{"formula": "Ti2ZnN MAX phase", "case": "+2.4% uniaxial strain along [1-100]", "xc": "AM05", "volume [Å³ per atom]": 13.0}
{"formula": "Sc3CdGa2", "sg": "P4/mmm", "xc": "GAM", "formation energy [eV per atom]": -0.48}